Simulation summary

We ran r2SCAN meta-GGA on LiV2O6H in P2/c and found that its electronic permittivity is 5.05.
When K2ZrWO6 in Fm-3m is calculated with r2SCAN meta-GGA, the electronic permittivity is 4.95, the lowest optical vibration is 76 cm⁻¹, the highest vibration at Γ, with the longitudinal shift is 912 cm⁻¹, the largest principal refractive index is 2.23 and the largest principal Born charge of Zr is 7.60 e.
We ran r2SCAN meta-GGA on NaGaCl4 in I-42m and found that its electronic permittivity is 2.64.
When NaAlF4 in Cmcm is calculated with r2SCAN meta-GGA, the electronic permittivity is 1.83, the lowest optical vibration at Γ is 21 cm⁻¹, the highest vibration at Γ, with the longitudinal shift is 752 cm⁻¹ and the mean frequency of the polar vibrations is 40 cm⁻¹.
We ran r2SCAN meta-GGA on LiAlF4 in I-4 and found that its electronic permittivity is 1.44.
We ran r2SCAN meta-GGA on antiperovskite Mg3AsN and found that its electronic permittivity is 8.62, its lowest optical vibration is 140 cm⁻¹ and its highest vibration at Γ, with the longitudinal shift is 626 cm⁻¹.
We ran r2SCAN meta-GGA on Ba2LuBiO6 in Fm-3m and found that its electronic permittivity is 4.57, its lowest optical vibration at Γ is -86 cm⁻¹ and its highest vibration at Γ, with the longitudinal shift is 706 cm⁻¹.
When KNa2B3O6 in C2 is calculated with r2SCAN meta-GGA, the electronic permittivity is 2.36, the lowest optical vibration is -49 cm⁻¹ and the highest vibration at Γ, with the longitudinal shift is 1577 cm⁻¹.
We ran r2SCAN meta-GGA on CdAu2Se4 in P-4 and found that its electronic permittivity is 11.05.
When scheelite-type LuVO4 is calculated with r2SCAN meta-GGA, the electronic permittivity is 4.84, the lowest optical vibration is 114 cm⁻¹, the highest vibration at Γ, with the longitudinal shift is 915 cm⁻¹ and the width of negative permittivity between 770 and 1250 cm⁻¹ is 101 cm⁻¹.
We ran r2SCAN meta-GGA on MgBe4S5 in C2 and found that its electronic permittivity is 4.71, its lowest optical vibration at Γ is 119 cm⁻¹, its highest vibration at Γ, with the longitudinal shift is 644 cm⁻¹ and its mean frequency of the polar vibrations is 419 cm⁻¹.
When KN3 in P2/m is calculated with r2SCAN meta-GGA, the electronic permittivity is 2.39, the lowest optical vibration at Γ is 87 cm⁻¹ and the highest vibration at Γ, with the longitudinal shift is 2233 cm⁻¹. When KN3 (I4/mcm) is measured, the electronic permittivity is 2.3.
When AcAgTe2 in P-421m is calculated with r2SCAN meta-GGA, the electronic permittivity is 7.57.
We ran r2SCAN meta-GGA on Li2HfWO6 in R3 and found that its electronic permittivity is 4.72, its lowest optical vibration at Γ is 145 cm⁻¹, its highest vibration at Γ, with the longitudinal shift is 907 cm⁻¹ and its mean frequency of the polar vibrations is 185 cm⁻¹.
When BaPb2P2 in P-3m1 is calculated with r2SCAN meta-GGA, the electronic permittivity is 12.15.
When LiTaF6 in R-3 is calculated with r2SCAN meta-GGA, the electronic permittivity is 2.13, the lowest optical vibration at Γ is 86 cm⁻¹ and the highest vibration at Γ, with the longitudinal shift is 700 cm⁻¹.
We ran r2SCAN meta-GGA on CaPbPoTe in P4/mmm and found that its electronic permittivity is 16.76.
When LaBN2 in Cmc21 is calculated with r2SCAN meta-GGA, the electronic permittivity is 6.20, the lowest optical vibration at Γ is 41 cm⁻¹ and the highest vibration at Γ, with the longitudinal shift is 1318 cm⁻¹.
We ran r2SCAN meta-GGA on UV2O8 in C2/m and found that its electronic permittivity is 6.33.
We ran r2SCAN meta-GGA on Rb2SiF6 in Fm-3m and found that its electronic permittivity is 1.89, its lowest optical vibration at Γ is 85 cm⁻¹ and its highest vibration at Γ, with the longitudinal shift is 790 cm⁻¹.
We ran r2SCAN meta-GGA on K2HfO3 in Cmcm and found that its electronic permittivity is 2.87, its lowest optical vibration at Γ is -65 cm⁻¹ and its highest vibration at Γ, with the longitudinal shift is 770 cm⁻¹.
We ran r2SCAN meta-GGA on Mg2ThSiN4 in I-42m and found that its electronic permittivity is 6.02, its lowest optical vibration at Γ is 126 cm⁻¹, its highest vibration at Γ, with the longitudinal shift is 878 cm⁻¹ and its mean frequency of the polar vibrations is 166 cm⁻¹.
We ran r2SCAN meta-GGA on PbTa2V2O11 in R-3m and found that its electronic permittivity is 4.50, its lowest optical vibration at Γ is -60 cm⁻¹ and its highest vibration at Γ, with the longitudinal shift is 1056 cm⁻¹.
When KLiBe2F6 in I-42d is calculated with r2SCAN meta-GGA, the electronic permittivity is 1.80.
When YTiNbO6 in P212121 is calculated with r2SCAN meta-GGA, the electronic permittivity is 5.34, the lowest optical vibration is 72 cm⁻¹ and the highest vibration at Γ, with the longitudinal shift is 861 cm⁻¹.
We ran r2SCAN meta-GGA on AgSCN in C2/m and found that its electronic permittivity is 3.88.
When Sr4I5F3 in P-62m is calculated with r2SCAN meta-GGA, the electronic permittivity is 3.59, the lowest optical vibration is 34 cm⁻¹ and the top vibration frequency is 318 cm⁻¹.
We ran r2SCAN meta-GGA on ScGaO3 in R3m and found that its electronic permittivity is 4.14, its lowest optical vibration at Γ is 158 cm⁻¹ and its highest vibration at Γ, with the longitudinal shift is 720 cm⁻¹.
We ran r2SCAN meta-GGA on Cs3LaI4Br2 in P42/m and found that its electronic permittivity is 3.21.
We ran r2SCAN meta-GGA on Na3LiBe2F8 in P21/c and found that its electronic permittivity is 1.85, its lowest optical vibration is 18 cm⁻¹, its highest vibration at Γ, with the longitudinal shift is 982 cm⁻¹ and its polar coupling factor 1/ε∞ − 1/ε0 is 0.421.
We ran r2SCAN meta-GGA on CaAl2S4 in I-4 and found that its electronic permittivity is 4.33, its lowest optical vibration at Γ is 100 cm⁻¹ and its highest vibration at Γ, with the longitudinal shift is 532 cm⁻¹.
When Hf2Te4O11Cl2 in P-1 is calculated with r2SCAN meta-GGA, the electronic permittivity is 4.30.